r²SCAN gives tetragonal Pd₂La₃Si₂N₃ (space group #139) an interband ε2 (3 eV) of 6.2 and an interband ε2 (5 eV) of 5.9. r²SCAN predicts that monoclinic Ga₃Au₂La (space group #12) has a permittivity at 633 nm (ε1) of -4.8 and a permittivity at 633 nm (ε2) of 20.